{"compound": "Mn6V5Si", "space_group": "Cmmm, #65", "method": "MACE-MPA-0 (machine-learned potential)", "Voigt–Reuss–Hill shear modulus [GPa]": 110.5, "Hill-averaged Young's modulus [GPa]": 287.4, "Poisson's ratio (Hill)": 0.300, "longitudinal acoustic velocity (polycrystalline average) [km s⁻¹]": 7.333, "polycrystalline transverse sound velocity [km s⁻¹]": 3.921, "elastic-constant Debye temperature T_D [K]": 572.9}
{"compound": "Pt8CoFe2", "space_group": "C2/m, #12", "method": "PBEsol", "mean distance between the platinum site and the 12 closest atoms [angstrom]": 2.728}
{"compound": "Ni2TaHg", "space_group": "P4/mmm, #123", "method": "PBEsol", "calculated bandgap [eV]": 0.00}
{"compound": "B1 zinc polonide", "method": "PET-MAD-S 1.6 (machine-learned potential)", "Voigt–Reuss–Hill shear modulus [GPa]": 35.09, "Hill-averaged Young's modulus [GPa]": 86.39, "ΔE relative to the ZB phase [meV atom⁻¹]": 238.7, "Poisson's ratio (Hill)": 0.231, "longitudinal acoustic velocity (polycrystalline average) [km s⁻¹]": 3.358, "polycrystalline transverse sound velocity [km s⁻¹]": 1.986}